At the PBEsol level, randomly placed Co atoms on Ni sites in NiSi in Pnma (3.1 per 100 lattice sites, or 6% of the Ni sites) shows a density of states at the Fermi level of 0.27 states/(eV atom).
At the PBEsol on rescaled r2SCAN geometries level, a free-standing 0.45 nm thick (100) film of TaC in Fm-3m (2 atomic layers) shows a density of states at the Fermi level of 0.382 states/(eV atom).
According to r2SCAN, a freestanding (111) thin film (t = 5 nm) of Au in Fm-3m, no. 225 (21-atomic-layer-thick film) has a density of states at the Fermi level of 0.274 states/(eV atom).
According to PBEsol on rescaled r2SCAN geometries, a freestanding (10-10) thin film (t = 0.44 nm) of Ta2N in P-3m1, no. 164 (atomic layers: 5, termination: Ta on both faces, as-cut spacing to next Ta layer: 0.89 Å) has a density of states at the Fermi level of 1.15 states/(eV atom).
At the RPBE on rescaled r2SCAN geometries level, a free-standing 0.8 nm thick (100) film of AuAl2 in Fm-3m (5 atomic layers, both faces Al-terminated) shows a density of states at the Fermi level of 0.641 states/(eV atom).
According to PBEsol, randomly distributed substitutional V on Al sites in RuAl in Pm-3m, no. 221 (concentration 6% on the aluminum sublattice, 2.8 per 100 sites overall) has a density of states at the Fermi level of 0.76 states/(eV atom).
According to PBEsol on rescaled r2SCAN geometries, a freestanding (0001) thin film (t = 1.25 nm) of Pd2Si in P-62m, no. 189 (thickness 7 atomic layers, two mixed Pd/Si surfaces, each cut 1.75 Å above the underlying Pd/Si layer) has a density of states at the Fermi level of 0.108 states/(eV atom).
According to PBEsol, randomly distributed substitutional Zn on Rh sites in Rh in Fm-3m, no. 225 (5.8 defects per 100 lattice sites) has a density of states at the Fermi level of 1.2 states/(eV atom).
At the RPBE on rescaled r2SCAN geometries level, a free-standing wire, 0.65 nm across and running along [111], of TaN in Fm-3m, no. 225 (Ta12N12 per period, 24 atoms in total) (remark: partly reconstructed from the ideal cut; functionals differ widely on its moments) shows a density of states at the Fermi level (broadened, with the Fermi level inside its gap) of 0.0114 states/(eV atom).
According to r2SCAN on PBEsol geometries, randomly placed Sc atoms on Al sites in Sc2Al in P63/mmc (5.9 per 100 lattice sites, or 18% of the Al sites) has a density of states at the Fermi level of 1.1 states/(eV atom).
According to PBEsol, a free-standing wire, 1.34 nm across and running along [0001], of Co in P63/mmc, no. 194 (54-atom repeat unit) (remark: a lower magnetic state may have been missed) has a density of states at the Fermi level of 0.786 states/(eV atom).
At the LDA on PBEsol geometries level, randomly distributed substitutional Ta on W sites in WC in P-6m2, no. 187 (concentration 6% on the tungsten sublattice, 2.9 per 100 sites overall) shows a density of states at the Fermi level of 0.20 states/(eV atom).
According to RPBE on rescaled r2SCAN geometries, a freestanding (11-20) thin film (t = 0.65 nm) of MoP in P-6m2, no. 187 (4 layers of atoms, upper face decorated with ordered fluorine adatoms at an areal density of 5.6 nm⁻²) has a density of states at the Fermi level (per atom of the conductor) of 0.670 states/(eV atom).
According to r2SCAN, a freestanding (0001) thin film (t = 2.99 nm) of Ru in P63/mmc, no. 194 (14 layers of atoms, upper face decorated with ordered hydrogen adatoms at an areal density of 7.9 nm⁻²) has a density of states at the Fermi level (per atom of the conductor) of 0.923 states/(eV atom).
At the PBEsol on rescaled r2SCAN geometries level, a free-standing 0.58 nm diameter [110] nanowire of Nb3Al in Pm-3n (11 atoms per repeat, as Al3Nb8) (remark: partly reconstructed from the ideal cut; functionals differ widely on its moments) shows a density of states at the Fermi level of 1.04 states/(eV atom).
At the PBEsol level, randomly distributed substitutional Cl on W sites in W in Im-3m, no. 229 (3.0 defects per 100 lattice sites) shows a density of states at the Fermi level of 0.43 states/(eV atom).
According to r2SCAN, a free-standing wire, 1.07 nm across and running along [110], of ZrN in Fm-3m, no. 225 (Zr12N12 per period, 24 atoms in total) (remark: magnetic here, unlike the bulk, perhaps spuriously) has a density of states at the Fermi level of 0.351 states/(eV atom).
At the PBEsol level, randomly distributed substitutional Hf on Cu sites in Cu in Fm-3m, no. 225 (12.0 defects per 100 lattice sites) shows a density of states at the Fermi level of 0.41 states/(eV atom).
According to RPBE on rescaled r2SCAN geometries, a freestanding (101) thin film (t = 0.66 nm) of Pt2Si in I4/mmm, no. 139 (6 atomic layers thick, Pt surface and Si subsurface layers on each side, 0.82 Å apart before relaxation) has a density of states at the Fermi level of 0.223 states/(eV atom).
At the r2SCAN level, a freestanding (100) thin film (t = 3.06 nm) of RuSi in Pm-3m, no. 221 (21-layer slab, Si-terminated on both sides) shows a density of states at the Fermi level of 0.250 states/(eV atom).
At the LDA on PBEsol geometries level, randomly distributed substitutional Si on Al sites in RhAl in Pm-3m, no. 221 (concentration 6% on the aluminum sublattice, 2.8 per 100 sites overall) shows a density of states at the Fermi level of 0.35 states/(eV atom).
According to PBEsol + non-self-consistent spin-orbit coupling on rescaled r2SCAN geometries, a free-standing wire, 0.87 nm across and running along [010], of PdSi in Pnma, no. 62 (Pd7Si7 per period, 14 atoms in total) has a density of states at the Fermi level of 0.538 states/(eV atom).
At the PBEsol level, randomly distributed substitutional Nb on Mo sites in Mo in Im-3m, no. 229 (6.0 defects per 100 lattice sites) shows a density of states at the Fermi level of 0.52 states/(eV atom).
At the r2SCAN level, a free-standing 1.03 nm thick (100) film of Ta2Si in I4/mcm (10 atomic layers, both faces Si-terminated) shows a density of states at the Fermi level of 0.389 states/(eV atom).